Q: What does DFT (PBEsol) give for the Be1 Cd1 S1 Se1 (11-20) surface (P3m1, trigonal) (d_slab = 9.5 Å)?
A: The γ_surf is 0.05 J m-2.

Q: What does r2SCAN meta-GGA give for the As1 Cd1 P1 Si1 (010) surface (Cc, monoclinic) (d_slab = 8.1 Å)?
A: The ionization potential is 5.36 eV.

Task: estimate the DFT (PBEsol) result for the La1 N2 O1 Ta1 (010) surface (Pbcm, orthorhombic) (d_slab = 8.4 Å).
Answer: γ_surf 1.44 J m-2

Task: estimate the DFT (PBEsol) result for the intermetallic Sc3RhIn3Sn2 (10-10) surface (P-62m, hexagonal) (d_slab = 6.3 Å).
Answer: D(E) averaged from about 0.2 eV below to about 0.2 eV above E_F 0.733 states/eV per atom

Task: estimate the TM result for the (11-20) surface of RbBiF6 (R-3) (7.8 Å film) (remark: doubtful: it includes the strain energy of another functional's geometry).
Answer: γ_surf 0.16 J m-2

Q: What does r2SCAN meta-GGA give for the point defect Cd_Zr in β-zirconium monosilicide (Cmcm, orthorhombic) (25% Cd-doped)?
A: The D(E) averaged from about 0.4 eV below to about 0.4 eV above E_F is 0.426 states/eV per atom.

Q: What does PBEsol+DMFT give for the (11-20) surface of V4AuC2S (P-6m2) (4.5 Å film)?
A: The highest long-lived on-site d-electron moment in the paramagnetic (PM) phase is 0.253 Bohr magnetons, the highest instantaneous on-site magnetic moment of the d electrons is 1.823 Bohr magnetons and the quasiparticle mass enhancement 1/Z is 1.258.

Task: estimate the HSE06 hybrid DFT result for the Ge1 O8 Sc4 (100) surface (C2/m, monoclinic) (d_slab = 5.0 Å).
Answer: calculated band-gap energy 4.20 eV

Q: What does DFT (PBEsol) give for intermetallic V11Ru (C2/m, monoclinic)?
A: The lattice parameter a is 7.254 Å, the b-axis length is 12.48 Å and the length of lattice vector c is 4.193 Å.

Q: What does PET-OMat-S (machine-learned potential) give for the point defect V_C⁰ in niobium gallium carbide (R3m, rhombohedral) (28-atom supercell, referenced to the pure elements)?
A: The formation energy is 2.30 eV.

Task: estimate the HSE06 hybrid DFT result for Be1 S3 Te1 Zn3 (R3m, rhombohedral).
Answer: calculated band-gap energy 2.52 eV

Q: What does HSE06+D3(BJ) give for the point defect Ga_Pt⁰ in Pt3GaO8 (platinum gallium oxide) (R-3m, rhombohedral) (24 atoms per supercell)?
A: The D(E) averaged from about 0.4 eV below to about 0.4 eV above E_F is 0.425 states/eV per atom.

Task: estimate the SOGGA result for ScNbCo2Sb2 (scandium niobium cobalt antimonide) (Pmn21, orthorhombic) (remark: doubtful).
Answer: mean clamped-ion dielectric constant 19.15 and directionally averaged long-wavelength refractive index 4.376

Task: estimate the HSEsol result for a (110)-cut slab of intermetallic Ti3W2Zn (approximately 9 Å thick, with Hf on the outermost Ti sites).
Answer: D(E) averaged from about 0.2 eV below to about 0.2 eV above E_F 0.721 states/eV per atom

Task: estimate the r2SCAN meta-GGA result for the point defect Pb_Mo in tetragonal molybdenum digermanide (site fraction 1/9).
Answer: substitution energy E_sub 5.14 eV

Q: What does SCAN give for the point defect O_i⁰ in hexagonal hafnium diboride (24-atom cell, Hf-rich growth conditions) (remark: doubtful: it includes the strain energy of another functional's geometry)?
A: The formation energy is 1.78 eV.

Q: What does r2SCAN meta-GGA give for the (001) surface plane of TiTaB3 (titanium tantalum boride) (Cmcm, orthorhombic) (d_slab = 10.7 Å)?
A: The D(E) averaged from about 0.2 eV below to about 0.2 eV above E_F is 0.287 states/eV per atom.

Q: What does MACE-MPA-0 (machine-learned potential) give for VCu2 (P6/mmm)?
A: The stiffness matrix element C44 is 46.82 GPa, the ν_H is 0.291, the v_L (polycrystal) is 5.537 km s⁻¹, the shear sound speed (polycrystalline) is 3.005 km s⁻¹ and the Debye temperature from elastic constants is 431.5 K.

Task: estimate the rMS-RPBEl result for the point defect Ti_Cr in intermetallic HfWCr4 (F-43m, cubic) (site fraction 1/16) (remark: doubtful: it includes the strain energy of another functional's geometry).
Answer: substitution energy E_sub -0.11 eV

Task: estimate the TASK result for TiHfTaSe6 (Cm).
Answer: D(E) averaged from about 0.2 eV below to about 0.2 eV above E_F 0.369 states/eV per atom

Q: What does WC give for CaPdP (calcium palladium phosphide) (Pmc21, orthorhombic) (remark: doubtful: it includes the strain energy of another functional's geometry)?
A: The enthalpy of formation is -1.08 eV atom⁻¹.

Task: estimate the rVV10 result for an ultrathin sheet of B1 Se1 Ta1 (R-3m, rhombohedral) (number of layers: 1).
Answer: cleavage energy E_cl 0.54 J m-2

Q: What does optB88-vdW give for HfPt2S6 (R-3) (remark: doubtful: it includes the strain energy of another functional's geometry)?
A: The enthalpy of formation is -0.88 eV atom⁻¹.

Q: What does DFT-LDA give for the point defect Br_i⁰ in Br2 Cs1 F1 Sn1 (P-1, triclinic) (30 atoms per supercell)?
A: The net spin magnetisation per cell is 1 Bohr magnetons and the max. atomic spin moment m_s is 0.366 Bohr magnetons.

Q: What does DFT-LDA give for Ag2 Mg1 S2 Si1 Te2 (C2, monoclinic)?
A: The average electron effective mass is 0.14 m₀.

Task: estimate the r2SCAN meta-GGA result for Al2 As2 In1 N1 (Cm, monoclinic).
Answer: lattice parameter a 12.69 Å, b-axis length 3.743 Å and length of lattice vector c 5.324 Å

Q: What does AM05 give for the point defect Sr_Nb in A15 triniobium tin (Pm-3n, cubic) (site fraction 1/24)?
A: The D(E) averaged from about 0.4 eV below to about 0.4 eV above E_F is 1.069 states/eV per atom.

Q: What does optB88-vdW give for the point defect Ag_Pd in intermetallic Ca2PtPdSn4 (Amm2, orthorhombic) (site fraction 1/4) (remark: doubtful: it includes the strain energy of another functional's geometry)?
A: The substitution energy E_sub is 1.23 eV.

Task: estimate the PBEsol+DMFT result for the point defect V_Ga⁰ in intermetallic CrRh6Ga (P4/mmm, tetragonal) (32 atoms per supercell).
Answer: highest long-lived on-site d-electron moment in the paramagnetic (PM) phase 1.371 Bohr magnetons and highest instantaneous on-site magnetic moment of the d electrons 2.516 Bohr magnetons

Task: estimate the PET-OMat-S (machine-learned potential) result for Br1 Nb2 Pt2 S7 (P3m1, trigonal) (middle pair) (remark: doubtful: it includes the strain energy of another functional's geometry).
Answer: pair binding energy (negative = bound) 1.172 eV

Task: estimate the BLYP result for the point defect V_N⁰ (next to 1 Al and 3 In) in ScIn4AlN6 (scandium indium aluminum nitride) (C2, monoclinic) (36-atom supercell, referenced to the pure elements) (remark: doubtful: it includes the strain energy of another functional's geometry).
Answer: formation energy 1.78 eV

Task: estimate the MS-B86bl result for the (100) surface plane of Sc3AuO6 (scandium gold oxide) (P-1, triclinic) (d_slab = 12.7 Å).
Answer: electron affinity (EA) 3.11 eV